Q: What does DFT (LDA) give for TiNb₂Mn₃ in P4/mmm, tetragonal?
A: The total magnetic moment per atom is 0.0 Bohr magnetons per atom.

Q: What does HSE12s give for Fe2Co7Pt3 in Cm (-2% biaxial strain in the (001) plane)?
A: The total magnetic moment per atom is 1.8 Bohr magnetons per atom.